Simulation summary

According to r2SCAN meta-GGA, the 99Ru Mössbauer effect in monoclinic La₆RuIr₂ [P2₁/c] has a Ru Mössbauer shift δ (w.r.t. Ru metal) of 0.42 mm/s, a quadrupole coupling eQV_zz at the Ru site of -0.27 mm/s, an electric field gradient Vzz at Ru of -3.52 ×10²¹ V/m² and a ηQ(Ru) of 0.36.

According to r2SCAN meta-GGA, the 99Ru Mössbauer effect in monoclinic Sc₂WRuC₃ [Cm] has a Ru Mössbauer shift δ (w.r.t. Ru metal) of -0.17 mm/s, a quadrupole coupling eQV_zz at the Ru site of -0.67 mm/s, an electric field gradient Vzz at Ru of -8.59 ×10²¹ V/m² and a ηQ(Ru) of 0.51.

According to r²SCAN+rVV10, the 99Ru Mössbauer effect in monoclinic CuRuI₆ [C2/m] has a Ru Mössbauer shift δ (w.r.t. Ru metal) of -0.65 mm/s, a quadrupole coupling eQV_zz at the Ru site of 0.66 mm/s, an electric field gradient Vzz at Ru of 8.49 ×10²¹ V/m² and a ηQ(Ru) of 0.10.

According to r2SCAN meta-GGA, the 99Ru Mössbauer spectrum of Nb4VRu [P4/mmm] has a Ru Mössbauer shift δ (w.r.t. Ru metal) of 0.00 mm/s, a quadrupole coupling eQV_zz at the Ru site of -0.41 mm/s, an electric field gradient Vzz at Ru of -5.26 ×10²¹ V/m² and a ηQ(Ru) of 0.00.

At the r2SCAN meta-GGA level, the 99Ru Mössbauer effect in orthorhombic Ca₂Ru₂Ga [Immm] shows a Ru Mössbauer shift δ (w.r.t. Ru metal) of 0.05 mm/s, a quadrupole coupling eQV_zz at the Ru site of 0.89 mm/s, an electric field gradient Vzz at Ru of 11.5 ×10²¹ V/m² and a ηQ(Ru) of 0.21.

At the r2SCAN meta-GGA level, the 99Ru Mössbauer effect in tetragonal MgZr₃Ru₂ [P4/mmm] shows a Ru Mössbauer shift δ (w.r.t. Ru metal) of -0.01 mm/s, a quadrupole coupling eQV_zz at the Ru site of -0.20 mm/s, an electric field gradient Vzz at Ru of -2.64 ×10²¹ V/m² and a ηQ(Ru) of 0.00.

According to r2SCAN meta-GGA, the 99Ru Mössbauer effect in tetragonal AcRuOsSi₂ [I4̄m2] has a Ru Mössbauer shift δ (w.r.t. Ru metal) of -0.35 mm/s, a quadrupole coupling eQV_zz at the Ru site of 0.44 mm/s, an electric field gradient Vzz at Ru of 5.70 ×10²¹ V/m² and a ηQ(Ru) of 0.00.

At the r2SCAN meta-GGA level, the 99Ru Mössbauer effect in tetragonal ThRuAsN [P4/nmm] shows a Ru Mössbauer shift δ (w.r.t. Ru metal) of -0.50 mm/s, a quadrupole coupling eQV_zz at the Ru site of 0.34 mm/s, an electric field gradient Vzz at Ru of 4.38 ×10²¹ V/m² and a ηQ(Ru) of 0.00.

According to r2SCAN meta-GGA, the 99Ru Mössbauer effect in orthorhombic MgRuB [Fddd] has a Ru Mössbauer shift δ (w.r.t. Ru metal) of -0.13 mm/s, a quadrupole coupling eQV_zz at the Ru site of 0.67 mm/s, an electric field gradient Vzz at Ru of 8.63 ×10²¹ V/m² and a ηQ(Ru) of 0.36.

At the r²SCAN+rVV10 level, the 99Ru Mössbauer effect in triclinic C₉H₁₀ClN₃O₅Ru [P1̄] shows a Ru Mössbauer shift δ (w.r.t. Ru metal) of -0.08 mm/s, a quadrupole coupling eQV_zz at the Ru site of 0.60 mm/s, an electric field gradient Vzz at Ru of 7.71 ×10²¹ V/m² and a ηQ(Ru) of 0.73.

According to r2SCAN meta-GGA, the 99Ru Mössbauer effect in tetragonal Y₂RuZn [P4/mmm] has a Ru Mössbauer shift δ (w.r.t. Ru metal) of -0.07 mm/s, a quadrupole coupling eQV_zz at the Ru site of -0.30 mm/s, an electric field gradient Vzz at Ru of -3.88 ×10²¹ V/m² and a ηQ(Ru) of 0.00.

At the r2SCAN meta-GGA level, the 99Ru Mössbauer effect in tetragonal CaRuSn₄ [I4/mcm] shows a Ru Mössbauer shift δ (w.r.t. Ru metal) of -0.60 mm/s, a quadrupole coupling eQV_zz at the Ru site of -0.01 mm/s, an electric field gradient Vzz at Ru of -0.107 ×10²¹ V/m² and a ηQ(Ru) of 0.00.

According to r2SCAN meta-GGA, the 99Ru Mössbauer spectrum of ScNiRuSn [F-43m] has a Ru Mössbauer shift δ (w.r.t. Ru metal) of -0.45 mm/s and a quadrupole coupling eQV_zz at the Ru site of 0.00 mm/s.

At the r2SCAN meta-GGA level, the 99Ru Mössbauer spectrum of CsCl-type PuRu [Pm-3m] shows a Ru Mössbauer shift δ (w.r.t. Ru metal) of -0.03 mm/s and a quadrupole coupling eQV_zz at the Ru site of 0.00 mm/s.

At the r2SCAN meta-GGA level, the 99Ru Mössbauer effect in orthorhombic La₂RuC₄ [Ibam] shows a Ru Mössbauer shift δ (w.r.t. Ru metal) of -0.24 mm/s, a quadrupole coupling eQV_zz at the Ru site of 0.77 mm/s, an electric field gradient Vzz at Ru of 9.95 ×10²¹ V/m² and a ηQ(Ru) of 0.50.

At the r2SCAN meta-GGA level, the 99Ru Mössbauer spectrum of Ti5RuPd4 [P4/mmm] shows a Ru Mössbauer shift δ (w.r.t. Ru metal) of 0.16 mm/s, a quadrupole coupling eQV_zz at the Ru site of 0.43 mm/s, an electric field gradient Vzz at Ru of 5.58 ×10²¹ V/m² and a ηQ(Ru) of 0.00.